DFT results

AuCu2S2 (gold copper sulfide) (I4/mmm, #139)
functional: vdW-DF
E_f: -0.16 eV/atom

Ti-Ta-Ni-Ga compound TiTaNiGa5 (P4/mmm, #123), on the lattice of TiTaNiAl5
functional: HSE06 hybrid DFT
magnetic moment: 0.35 μ_B/atom

Zn4HgS2Se3 (R3m, #160)
functional: Stillinger-Weber (force field)
VRH shear modulus G: 27.78 GPa
isotropic Young's modulus in the Voigt–Reuss–Hill (VRH) scheme: 73.84 GPa
second-order elastic constant C11: 111.4 GPa
second-order elastic constant C12: 52.40 GPa
second-order elastic constant C13: 50.96 GPa
second-order elastic constant C33: 116.4 GPa

C8H12O4 (P-1, #2), at 8 GPa
functional: HSE06+D3(BJ)
computed bandgap: 4.79 eV